BaTi2Sb2S (P4/mmm), -0.8% uniaxial strain along [001]
functional: PBEsol
mean lateral strain ε_lat: 0.148 %

Ta5Nb3C8 (R3m), +0.75% uniaxial strain along [0001]
functional: PBE
mean lateral strain ε_lat: -0.195 %